According to PBEsol, LaLuO3 [P-6m2, hexagonal] has a bulk modulus of 111 GPa.
According to r2SCAN, the Co_Si defect in BaZnAlSi2 [I-4m2, tetragonal] (25% Co) (remark: doubtful) has a lattice constant c of 10.56 Å.
According to r2SCAN, PtSbAs [P213] has a lattice constant a of 6.259 Å, a density of 10.61 g/cm³, a mean distance to the nearest neighbour of 2.574 Å and a mean distance from Sb to its 4 nearest neighbours of 2.646 Å.
According to HSE06, the Vac_As^0 defect (site 4 of 4) in InAl5As6 [R3, rhombohedral] (24-atom cell, from the pure elements) (remark: doubtful: it includes the strain energy of another functional's geometry) has a formation energy of 4.07 eV.
According to OFR2, Sc2Zn2Sn [C2/m, monoclinic] has a volume of 18.7 Å³/atom.
At the PBEsol level, Mg15Si [P-6m2, hexagonal] shows a density of states within about 0.4 eV of the Fermi level of 0.404 states/eV per atom.
According to PBEsol, Au3Sn4(100) surface [C2/m, monoclinic] (3.8 Å film) has a computed band gap of 0.00 eV.
At the HSE06 level, Ta5Ti3Si8 [Cm] shows a density of states within about 0.4 eV of the Fermi level of 0.396 states/eV per atom and an energy of mixing from TiSi and TaSi in the Pnma structure of -19.49 meV/atom.
According to r2SCAN+D3(BJ), the Ge_Sb defect (next to 6 Se) in Sb2Se2Te [R3m, rhombohedral] (1 in 14) has a substitution energy of 0.52 eV.
According to LDA, a neutral Cu vacancy in Ir3Cu [C2/m] (36-atom cell) has a density of states within about 0.4 eV of the Fermi level of 0.962 states/eV per atom.
According to r2SCAN+rVV10, the Y_Al^0 defect (11-fold site) in YRhAl5 [P4/mmm, tetragonal] (56-atom cell) (remark: doubtful) has a density of states within about 0.4 eV of the Fermi level of 0.255 states/eV per atom.
According to PBEsol, the Vac_Pt^0 defect (5-fold site) in Ca2TaPt3Ge4 [P-4m2, tetragonal] (30-atom cell, from the pure elements) has a formation energy of 1.74 eV.
According to PET-OMat-S (machine-learned potential), Pb4SnSeTe4(110) surface [I4mm, tetragonal] (9.5 Å film) has a surface energy of 0.16 J/m2.
According to r2SCAN+D4, a neutral Ga vacancy (4-fold site) in Ca2ZnGa3Al4 [P-4m2] (30-atom cell) has a density of states within about 0.4 eV of the Fermi level of 0.284 states/eV per atom.
At the SCAN level, a neutral Al vacancy in Ni2ZnAl2 [P-3m1] (30-atom cell) shows a density of states within about 0.4 eV of the Fermi level of 0.452 states/eV per atom.
At the PBEsol level, Mg8Rh3Au [C2/m, monoclinic] shows a volume of 17.3 Å³/atom.